Simulation summary

bare Ru(0001), tricarbonyl(trimethylenemethane)ruthenium adsorbed on a full inhibitor layer of trichloro(propyl)silane (bound by Si(nPr)Cl3 → SiC3H7Cl* + 2 Cl*; 1.3 per nm²), less one molecule per cell,, 1.57 nm² cell, gas at 10 Pa; transition-state theory on optB88-vdW//r2SCAN+rVV10 (remark: not checked against measurements; with estimated vibrations); log10(equilibrium coverage) of the molecularly adsorbed species at 250 °C, as a fraction of sites and with reactions neglected: 0.0
gaseous NbFCl3⁺, singlet, cation of: trichlorofluoroniobium; ωB97X-D3(BJ); zero-point vibrational energy: 0.191 eV; lowest harmonic vibrational wavenumber: 130 cm⁻¹; highest vibrational frequency in the harmonic approximation: 799 cm⁻¹
CsCl-type NiAl(110) / 4 atomic planes of bcc Ta(110) / CsCl-type NiAl(110) junction, listed from the bottom up, matched at 4:6:4 surface cells, each crystal's close-packed rows turned from the last one's by 16° then 16°; r²SCAN (remark: this method missed its lab check; an idealized interface); interfacial work of adhesion between Ta and the overlying NiAl: 3.85 J/m2
isolated neutral Li–Nb atom pair, collision: head-on, energy: CM frame, electronic state: lowest found; scalar-relativistic MP2 (remark: not checked against measurements); minimum interatomic separation R_min in a collision at 1 eV: 1.788 Å; minimum interatomic separation R_min in a collision at 3 eV: 1.568 Å; minimum interatomic separation R_min in a collision at 10 eV: 1.231 Å; minimum interatomic separation R_min in a collision at 30 eV: 0.980 Å; minimum interatomic separation R_min in a collision at 100 eV: 0.712 Å; minimum interatomic separation R_min in a collision at 300 eV: 0.500 Å
amorphous Al2O3 with 7.2 OH per nm², reaction [C6H5N]H* + Mo(NMe2)4 → [C6H5N]Mo(NMe2)3* + HNMe2 (Mo(NMe2)4 = tetrakis(dimethylamido)molybdenum) at a full inhibitor layer of aniline (bound by aniline + OH* → C6H6N* + H2O; 4.5 per nm²), less one molecule per cell,, 1.11 nm² cell; HSE06-D3(BJ)//r2SCAN+rVV10 (remark: not checked against measurements; an unconfirmed saddle; its electronic state is in doubt; one patch of a glass that a learned potential made; the slab has a lower form); ETS relative to the separated reactants: 1.82 eV; activation barrier from the adsorbed state: 2.61 eV
amorphous InGaZnO₄ generated with a cooling rate of 3 K/ps, O atom (bonded to 2 In and 2 Zn; 2.32 Å from the defect) at an O vacancy (charge +2; the missing O was bonded to 2 In, 1 Ga and 1 Zn; nearest metals Zn at 2.0 Å, In at 2.4 Å, Ga at 2.6 Å, In at 2.8 Å and Zn at 3.2 Å); HSE06 on r2SCAN geometries (remark: such values missed their lab check; a learned potential made the glass); oxygen-17 quadrupolar coupling C_Q: -4.05 MHz
gaseous MoSCl3, name: trichlorosulfidomolybdenum; ωB97X-D3(BJ); zero-point vibrational energy: 0.154 eV; lowest harmonic vibrational wavenumber: 51 cm⁻¹; highest vibrational frequency in the harmonic approximation: 632 cm⁻¹
Mo(NtBu)2(NMe2)2 adsorbed on amorphous SiO2 with 4.1 Si-CH3 per nm², coverage 0.34 per nm², intact; r2SCAN+rVV10 (remark: one small patch, and a learned potential made the glass); closest nonbonded contact between adsorbate Mo and surface H: 3.35 Å
a-Si₃N₄ with 4.3 NH₂/nm² and 4.3 NH/nm², etch step (*N)SiF3 + HF(g) + H2O(g) → *NH + H2O(g) + SiF4(g) (HF breaking the last Si-N back bond, with H2O as the proton's relay; once the site has reacted with 2 HF; the site also has a dative bond to *NH2), target Si starting with three Si–F bonds (1.61, 1.61, 1.63 Å) and two Si–N bonds (1.72, 2.15 Å), 1.72 Å bond severed, in-plane cell area 1.16 nm²; HSE06-D3(BJ)//r2SCAN+rVV10 with a ωB97M-V cluster correction (remark: r2SCAN+rVV10 missed its lab check on barriers; a higher saddle may lie on the way; its edge-sharing tetrahedra may be unusually reactive; one patch of a glass that a learned potential made; one site of one small amorphous model; the surface is metastable, as it has a lower form); activation energy from the adsorbed state: 1.50 eV; TS energy relative to isolated reactants: 0.47 eV; ΔE‡_rev (adsorbed products → TS): 2.20 eV; overall activation energy (maximum energy rise from any state to any later state, desorption included): 1.50 eV
(101̄0) 180° domain wall in wurtzite Al₀.₉₅₄B₀.₀₄₆N, zigzag inversion domain boundary (IDB*), single random configuration of 216 sites; PBEsol on r2SCAN+rVV10 geometries (remark: not checked against measurements); domain wall energy: 242 mJ/m²; average activation energy per unit wall area for moving a flat domain wall by one step: 488 mJ/m²
CuAl₂ [I4/mcm], B at a vacancy trap on the Al sublattice, relative to the vacancy-free host, B adjacent to 4 Al and 4 Cu, B₂H₆ as B source and H₂ as by-product, pure Al as reservoir for the removed Al; r2SCAN+rVV10 on rescaled r2SCAN geometries (remark: not checked against measurements); solution energy E_sol excluding zero-point energy: 1.97 eV; dissolution energy with r2SCAN zero-point correction: 1.60 eV
pristine Mo(110), surface Mo atom (bonded to H and 10 Mo, and to P of the adsorbate; level with the adsorbate-free surface's top heavy atom; one of 3 alike) beside reacted PH3 (split into P (on Mo) and 3 × H (on Mo)), surface concentration Γ = 0.89 nm⁻²; PBEsol ΔSCF on r2SCAN+rVV10 geometries (remark: its lab check passed, but had no case like this; other products may be lower); Mo 3d5/2 binding energy (referenced to the Fermi level, calibrated to one measured line): 227.81 eV; Mo 3d5/2 binding energy shift relative to the substrate peak: -0.09 eV
CCHCHCHCCHCH₂CO adsorbed on the Rh (111) facet; rev-vdW-DF2; closest C(ads)–Rh(surf) contact: 1.92 Å; closest O(ads)–Rh(surf) contact: 2.11 Å; max. C-C bond length (adsorbate): 1.52 Å; d_C–O of the adsorbed species: 1.29 Å
aqueous equilibrium [Ce(H2PO4)(H2O)7]²⁺ + H2O ⇌ [Ce(HPO4)(H2O)8]⁺ + H⁺, ligand, in any protonation state: phosphate; PBE0-D3(BJ)/SMD//B3LYP-D4 with 12 explicit outer waters (remark: the same calculation in ωB97M-V/SMD missed its lab check; the method's mean absolute error on like measurements is 2.2 log units); acid dissociation exponent at 25 °C: 3.3
freestanding (001)-oriented antipolar Pbca Hf₀.₅Zr₀.₅O₂ thin film with a thickness of 6 cation layers, Miller indices referred to a 10.0 × 5.2 × 5.1 Å cell, alternating Hf and Zr planes, clean surface; one-shot HSE06 on r2SCAN+rVV10 orbitals and geometries (remark: not checked against measurements; the k-mesh can miss a band edge); average ionization potential of the two surfaces: 7.84 eV; electron affinity averaged over both surfaces: 2.71 eV; calculated band-gap energy (counting any surface states): 5.12 eV
one Pt atom on a free-standing octahedral (1T) HfS₂ monolayer missing one S atom from its upper face, landing site for approach from below; r2SCAN+rVV10; net Bader charge of Pt: -0.69 e; μ_Pt (Hirshfeld): 0.00 Bohr magnetons; total magnetization: 0 Bohr magnetons; r_min(Pt–S): 2.40 Å; r_min(Pt–Hf): 2.61 Å
Ir(cyclo[C(CHCH₃)CHCHCHCH])(chd)* → Ir(chd)* + cyclo[C(CHCH₃)CHCHCHCH]* on Ir(111), chd: 1,3-cyclohexadiene; optB88-vdW//rev-vdW-DF2 (remark: this method puts whole depositions too far uphill); reaction energy with each species adsorbed separately: -0.48 eV
Pb2ZrTiO6 [R3m], As on Zr's site, in the growth that favours it most, with chemical potentials relative to the elements of -0.15 eV for As and -6.65 eV for Zr; r2SCAN with HSE06 band edges (remark: not checked against measurements); formation energy (charge +1, Fermi level at VBM): -1.05 eV; formation energy (charge 0, Fermi level at VBM): 1.44 eV; formation energy (charge -1, Fermi level at VBM): 3.18 eV; formation energy ΔEf with the Fermi level at the center of the bandgap: 0.89 eV
amorphous phase of In-Ga-Zn-O with 3:1:1 cation stoichiometry, O atom (bonded to 3 In and 1 Zn; 3.09 Å from the defect) at an O vacancy holding two H (charge +2; as one H on metal and a hydroxyl; the missing O was bonded to 2 In and 2 Zn; nearest metals In at 2.0 Å, Zn at 2.2 Å, In at 2.4 Å, Zn at 2.7 Å and Zn at 3.1 Å); LAK on r2SCAN geometries (remark: such values missed their lab check; a learned potential made the glass); oxygen-17 quadrupolar coupling C_Q: 3.03 MHz
gaseous [AlCl2(OH)]2; PBE0-D3(BJ); d_Al-Cl (central atom-ligand bond): 2.087 Å; d_Al-O (central atom-ligand bond): 1.828 Å; IAO charge on the central Al: 1.17 e; QTAIM atomic charge q(Al) at the central atom: 2.49 e; central atom–central atom distance: 2.773 Å
gas-phase reaction SiClI⁻ → SiI⁻ + Cl; ωB97M-V//ωB97X-D3(BJ) (remark: not checked against measurements); D(0 K): 4.40 eV
onefold-coordinated O atom bonded to a single Hf near the interface of amorphous HfO₂ on monolayer WS₂, z = 2.0 Å into amorphous HfO₂, with z = 0 at interface 1; TASK (remark: one site in one model; a metastable level in HSE06; the same calculation in HSE06 missed its lab check); 0/-1 transition energy above the valence-band top of single-layer WS₂: 0.14 eV
gaseous VS2, name: vanadium disulfide; binary-encounter-Bethe (BEB) theory on Hartree-Fock orbitals with an ωB97M-V threshold (remark: not checked against measurements; its ionization threshold is unsure; Hartree-Fock's electronic state may differ from DFT's); electron-impact total ionization cross section (TICS) at 10 eV: 0.105 Å²; electron-impact total ionization cross section (TICS) at 12 eV: 0.881 Å²; electron-impact total ionization cross section (TICS) at 15 eV: 2.78 Å²; electron-impact total ionization cross section (TICS) at 20 eV: 5.37 Å²; electron-impact total ionization cross section (TICS) at 30 eV: 8.40 Å²; electron-impact total ionization cross section (TICS) at 50 eV: 10.4 Å²
amorphous phase of In-Ga-Zn-O with 1:1:4 cation stoichiometry, O atom (bonded to 2 Ga and 1 Zn; 2.81 Å from the defect) at interstitial H (charge -1; as H on metal; nearest metals Ga at 1.5 Å, In at 2.3 Å, Zn at 2.5 Å, Zn at 2.5 Å and Zn at 3.1 Å); LAK on r2SCAN geometries (remark: such values missed their lab check; a learned potential made the glass; usually not the lowest form at this charge; includes a lasting rearrangement of the glass); oxygen-17 quadrupolar coupling C_Q: 4.68 MHz
wurtzite Al₀.₆₇Sc₀.₃₃N alloyed with B at 16.7% of the cation sites, (0001) film, εxx = εyy = 0%, single SQS cell (Al₂₄Sc₁₆B₈N₄₈); GGA-PBEsol (remark: not checked against measurements); open-circuit longitudinal sound velocity along the c axis: 8.22 km/s
gaseous SiH3N(CH3)2, 10 Pa in N₂ diluent (100 Pa); unimolecular rate theory on r2SCAN-D4//PBE0-D3(BJ) (remark: the same calculation in ωB97M-V missed its lab check on main-group rates); base-10 logarithm of the total one-step unimolecular dissociation rate in s⁻¹ at 100 °C: -20.0; base-10 logarithm of the total one-step unimolecular dissociation rate in s⁻¹ at 200 °C: -12.9; base-10 logarithm of the total one-step unimolecular dissociation rate in s⁻¹ at 300 °C: -8.3; base-10 logarithm of the total one-step unimolecular dissociation rate in s⁻¹ at 400 °C: -4.8; temperature at which the total single-step unimolecular decomposition rate constant reaches 0.01 s⁻¹: 500 °C
C [Fd-3m], (100) surface, 19.6 Å slab, relaxed in the 1×1 cell, cut between atomic planes 0.89 Å apart; r²SCAN (remark: on a k-mesh that may miss the band edges); calculated slab bandgap with surface states: 0.00 eV
a-Zn₂SiO₄, reaction Si-O + H2O → Si-OH + H-O of one molecule with one Si-O bond, one site chosen for a low-lying TS, bond length 1.6 Å, attacked Si neighbors: 4 O, leaving O neighbors: 1 Si + 1 Zn, Si–O–Zn angle: 109°; rev-vdW-DF2 on r2SCAN+rVV10 geometries (remark: not checked against measurements; a learned potential made the glass; other bonds change too; the search is unsure in glasses with a metal); E(pre-reaction complex) − E(empty glass) − E(free molecule): -0.74 eV
wurtzite AlN, gallium-for-aluminum substitution (GaAl), uncharged defects, mean over crystal directions; r2SCAN + T-matrix and Boltzmann transport (remark: this method missed its lab check); defect concentration at which κ_latt(300 K) is 10% below its defect-free value: 7e+18 cm⁻³; defect concentration at which κ_latt(300 K) is 50% below its defect-free value: 1.2e+20 cm⁻³
vanadium on W's site beside C on S's site in free-standing monolayer 2H-WS2; r2SCAN+rVV10 (remark: a lower bound, as the guest's own compounds aren't counted; not checked against measurements); formation energy when neutral (W-rich, with V from bcc V and C from graphite): 2.34 eV; formation energy when neutral (S-rich, with V from bcc V and C from graphite): 1.07 eV
gallium zinc oxide (amorphous, 2 Ga per 1 Zn), O atom (bonded to 3 Ga at 1.87 to 1.93 Å) (the lower in coupling of 2 such), sample 1, generated by quenching, no defect introduced; r2SCAN with semicore states (remark: such values missed their lab check; a learned potential made the glass); oxygen-17 quadrupolar coupling C_Q: 5.57 MHz
amorphous phase of In-Ga-Zn-O with 2:1:2 cation stoichiometry, Ga atom (bonded to 4 O at 1.83 to 1.97 Å), sample 3, generated by quenching, no defect introduced; LAK on r2SCAN geometries (remark: such values missed their lab check; a learned potential made the glass); ⁷¹Ga NMR quadrupolar coupling parameter C_Q: 26.8 MHz